Computed values

At the BLYP+U level, a Gd_Cd center in cubic CdTe [F-43m, No. 216] (1 in 16) (remark: doubtful) shows a net spin magnetic moment per cell of 7.401 μB and a largest local magnetic moment (spin contribution) of 6.975 μB.

At the r2SCAN level, a Mn_Cr center in CrPt6In [P4/mmm, No. 123] (1 in 4) shows a density of electronic states g(E) within roughly 0.4 eV on either side of the Fermi level of 0.825 states/eV per atom, a spin polarisation in the vicinity of the Fermi level of 32.05 %, a net spin magnetic moment per cell of 13.39 μB and a largest local magnetic moment (spin contribution) of 4.179 μB.

At the HSE03 level, the (1 1 0) surface of Ba2Ca3Ag2 [C2/m, No. 12] (4.2 Å film) shows a theoretical bandgap energy of 0.00 eV.

According to MS0, ZrTaCo4 [F-43m] has a density of electronic states g(E) within roughly 0.4 eV on either side of the Fermi level of 0.807 states/eV per atom, a spin polarisation in the vicinity of the Fermi level of 34.22 % and a largest local magnetic moment (spin contribution) of 1.210 μB.

According to r²SCAN+D3(BJ), Sb3Se4 [C2/m] (remark: doubtful: the cell's symmetry or starting geometry may have kept it from a lower structure) has a lattice parameter a of 7.467 angstrom, a cell length b of 3.902 angstrom, a unit-cell edge length c of 12.95 angstrom, a density ρ of 6.039 g/cc, an angle β between the conventional lattice vectors a and c of 96.96 ° and an average interlayer distance d of 12.86 angstrom.

According to PBEsol, a Br_I center (next to 1 Bi, 4 I, 4 O and 4 Y) in a sheet of YBiO2I2 (1 in 8) (remark: doubtful) has an ionization potential of 6.16 eV.

According to r2SCAN, a neutral Ta-on-As antisite (8-fold site) in TaAs2 [C2/m] (36-atom cell) has a theoretical HOMO-LUMO energy gap ΔEHL of 0.000 eV.

At the PET-MAD-S 1.6 (machine-learned potential) level, Na5AuBr2Cl2 [C2/m] shows a GH of 13.29 GPa, a Young's modulus (Voigt–Reuss–Hill average) of 33.49 GPa, a highest Γ-point phonon frequency of the simulation cell of 193.7 1/cm, a mixing energy relative to Na5AuCl4 and Na5AuBr4 in the C2/m structure of 3.656 meV atom⁻¹, a VRH Poisson's ratio of 0.260 and a polycrystalline longitudinal elastic wave velocity vl of 3.339 km/s.

According to PET-OMAD-S (machine-learned potential), SrCu2Sn [P63/mmc] has a GH of 27.75 GPa, a Young's modulus (Voigt–Reuss–Hill average) of 70.13 GPa, a C11 of 134.6 GPa, a C12 of 55.11 GPa, a C13 of 12.83 GPa and a C33 of 63.32 GPa.

According to r2SCAN, ordered CaAs0.25P1.75 [Cm, No. 8] has an atomic volume of 20.6 Å³/atom.

According to HSE06, ordered ZrSb0.5P0.5 [P6_3/mmc, No. 194] has a density of electronic states g(E) within roughly 0.2 eV on either side of the Fermi level of 0.199 states/eV per atom.

At the LDA level, BiSbSSe2 [Cm] shows a theoretical bandgap energy of 0.31 eV.

At the r2SCAN level, a neutral H_i center in TlCdSbBr6 [P312, No. 149] (27-atom cell) shows a net spin magnetic moment per cell of 1 μB and a largest local magnetic moment (spin contribution) of 0.457 μB.

At the PBEsol level, an As_Se center in Cd3SeTe2 [Cc, No. 9] (1 in 6) shows an energy of substitution of 1.83 eV.

According to PBEsol, the (11-20) surface of CoPt2Cu [R3m, No. 160] (6.7 Å film) has an E_surf of 2.27 J m-2.

According to r2SCAN, ordered Ta0.75Nb0.25Sn2 [P422, No. 89] has a density of electronic states g(E) within roughly 0.4 eV on either side of the Fermi level of 0.520 states/eV per atom and a mixing energy relative to TaSn2 and NbSn2 in the I4/mcm structure of -0.913 meV atom⁻¹.

At the HSE06 level, Nb4VTl [Amm2] shows a density of electronic states g(E) within roughly 0.4 eV on either side of the Fermi level of 0.603 states/eV per atom and a mixing energy relative to V5Tl and Nb5Tl in the Cmmm structure of 25.27 meV atom⁻¹.

At the PET-OMat-S (machine-learned potential) level, a C_N center in CoNi2AuN [P2/m, No. 10] (1 in 6) shows an energy of substitution of 0.58 eV.

According to r²SCAN+rVV10, a neutral Te vacancy in Mo2SSe2Te [P3m1] (24-atom cell) has an avg. 1NN radial relaxation around the defect (+ outward, − inward) of -0.076 angstrom and a maximum displacement of a host atom from its unrelaxed position of 0.099 angstrom.

According to LDA, a Sb_W center in TaWSe4 [P-6m2, No. 187] (1 in 4) (remark: doubtful: it includes the strain energy of another functional's geometry) has an energy of substitution of 3.80 eV.

According to r2SCAN, a (010)-oriented slab of TiVO4 (about 8 Å thick ({100} on the underlying tetragonal axes), with S for the outermost O) has an ionization potential of 5.31 eV.

According to r²SCAN+rVV10, a Co_Cu center in YCuBC [P4/nmm, No. 129] (1 in 8) (remark: doubtful: it includes the strain energy of another functional's geometry) has an energy of substitution of -0.16 eV.

According to SCAN+rVV10, a Mn_Cu center in Cu3Sn [P6_3/mmc, No. 194] (16.7% Mn) has a density of electronic states g(E) within roughly 0.4 eV on either side of the Fermi level of 0.309 states/eV per atom, a spin polarisation in the vicinity of the Fermi level of -18.39 %, a net spin magnetic moment per cell of 4.149 μB and a largest local magnetic moment (spin contribution) of 3.905 μB.

According to r2SCAN, a Te_Ga center in SC16 GaAs [Pa-3, No. 205] (1 in 32) has a lattice parameter a of 6.994 angstrom, a mean dopant-site bond length (CN = 4) of 2.740 angstrom and a relative change in volume per atom of 1.382 %.

According to PBEsol, a Si_Ga center in AuGa2Se4 [P-42m, No. 111] (1 in 8) has an energy of substitution of 0.14 eV.

According to r2SCAN, In4GeS3 [Pmmn, No. 59] has an atomic volume of 26.0 Å³/atom.

According to PBEsol, a B_S center in Zr5Pb3S [P6_3/mcm, No. 193] (1 in 4) has a density of electronic states g(E) within roughly 0.4 eV on either side of the Fermi level of 0.541 states/eV per atom.

At the HSE06 level, a neutral La_i center in La2Pt3AuSi4 [P-4m2, No. 115] (30-atom cell) shows a density of electronic states g(E) within roughly 0.4 eV on either side of the Fermi level of 0.274 states/eV per atom.

According to HSE06, a neutral P vacancy (site 1 of 3) in Y6P5As [C2/m] (36-atom cell) has a density of electronic states g(E) within roughly 0.4 eV on either side of the Fermi level of 0.139 states/eV per atom.

At the WC level, the (11-20) surface of BaCuZn2 [R-3m, No. 166] (8.5 Å film) shows a density of electronic states g(E) within roughly 0.2 eV on either side of the Fermi level of 0.728 states/eV per atom.

According to v2-sregTM, the (11-20) surface of In2Ga2BAs5 [R3m] (4.0 Å film) has an ionization potential of 5.42 eV.

At the mBEEF level, a neutral Cd_Te center (site 6 of 6) in ordered CdS0.125Se0.125Te0.75 [Cm, No. 8] (32-atom cell, from the pure elements) (remark: doubtful: it includes the strain energy of another functional's geometry) shows a formation energy E_f of 2.96 eV.